Simulation summary

With vdW-DF-cx, we obtain for AlB2-type niobium diboride a volume of 9.2 Å3/atom.